DFT results

Calculations on Tl2GeF6 in R-3m with r2SCAN yield a ΔE_f of -2.5 eV atom⁻¹.
With r2SCAN, we obtain for orthorhombic LiMg₂AlS₄ in Pmn2₁ a ΔE_f of -1.6 eV atom⁻¹.
Calculations on orthorhombic Ac₂Zn₂O₅ in Pnma with r2SCAN+U yield a ΔE_f of -2.8 eV atom⁻¹.
With HSEsol, we obtain for trigonal PbTi₂O₆ in P3̄1m a ΔE_f of -2.5 eV atom⁻¹.
Calculations on triclinic ZnNiIn₄Al₄F₃₀ in P1̄ with r2SCAN+rVV10 yield a ΔE_f of -3.1 eV atom⁻¹.
With r2SCAN, we obtain for orthorhombic Ca₂Mg₂ThGe₃O₁₂ in Ibca a ΔE_f of -2.7 eV atom⁻¹.
With r2SCAN+rVV10, we obtain for triclinic K₁₂(AsO₅)(AsO₄)₃ in P1 a ΔE_f of -1.8 eV atom⁻¹.
With r2SCAN, we obtain for tetragonal Y₂WC₂Se₂ in I4/mmm a ΔE_f of -0.9 eV atom⁻¹.
With r2SCAN, we obtain for orthorhombic La₆Cu₅Sb₈ in P222₁ a ΔE_f of -1.0 eV atom⁻¹.
Calculations on tetragonal Sm₂Zr₂O₅SeS in P4/nmm with r2SCAN yield a ΔE_f of -3.3 eV atom⁻¹.
With r2SCAN, we obtain for trigonal Ti₃Pt₂C₂ in P3̄m1 a ΔE_f of -0.8 eV atom⁻¹.
With r2SCAN+D4, we obtain for rhombohedral Sc₂TiC₂Bi₂ in R3̄m a ΔE_f of -0.7 eV atom⁻¹.
With r2SCAN, we obtain for orthorhombic TlNb₃O₈ in Cmm2 a ΔE_f of -2.6 eV atom⁻¹.
Calculations on Na2La2Mn2AlO10 in I4mm with r2SCAN yield a ΔE_f of -2.6 eV atom⁻¹.
Calculations on monoclinic Lu₅CdSc₅SiO₁₈ in Pc with r2SCAN0 yield a ΔE_f of -3.6 eV atom⁻¹.
With r2SCAN, we obtain for tetragonal NaZr₂Nb₂Ge₂O in P4/nmm a ΔE_f of -1.1 eV atom⁻¹.